- a-Si₂N₂O surface with 1.7 NH₂ nm⁻², 3.4 OH nm⁻² and 3.4 NH nm⁻², reaction O-H* + Ru(PhEt)(Et-chd) → O-Ru(PhEt)(Et-chd·H)* (Ru(PhEt)(Et-chd) = (1-ethyl-1,4-cyclohexadiene)(ethylbenzene)ruthenium), 1.18 nm² supercell, gas pressure 10 Pa: transition-state theory on ωB97M-V//r2SCAN+rVV10 (remark: r2SCAN+rVV10 missed its lab check on sticking probabilities; a lower path may exist; its edge-sharing tetrahedra may be unusually reactive; one patch of a glass that a learned potential made; the slab has a lower form) Arrhenius activation energy of the reaction from the adsorbed state (250 °C) 1.73 eV, log10 of the rate constant of the reaction from the adsorbed state in s⁻¹ (250 °C) -4.6, log10 of the reverse rate constant in s⁻¹ (250 °C) 3.7, log10 of the forward rate per site in s⁻¹, ignoring the reverse reaction (250 °C) -9.0
- clean TiN (100) facet, reaction [C6H5N]H* + ZnEt2 → [C6H5N]ZnEt* + C2H6 (ZnEt2 = diethylzinc) at a full inhibitor layer of aniline (bound by aniline → C6H6N* + ½ H2; 4.5 per nm²), less one molecule per cell,, 1.78 nm² supercell, gas pressure 10 Pa: transition-state theory on r2SCAN+rVV10 (remark: not checked against measurements; its electronic state is in doubt; with estimated vibrations) Arrhenius activation energy of the reaction from the adsorbed state (250 °C) 1.60 eV, log10 of the prefactor of the reaction from the adsorbed state in s⁻¹ (250 °C) 13.3, log10 of the rate constant of the reaction from the adsorbed state in s⁻¹ (250 °C) -2.1, log10 of the reverse rate constant in s⁻¹ (250 °C) -9.7, Arrhenius activation energy of desorption of the gaseous product (250 °C) 0.21 eV, log10 of the prefactor of desorption of the gaseous product in s⁻¹ (250 °C) 13.3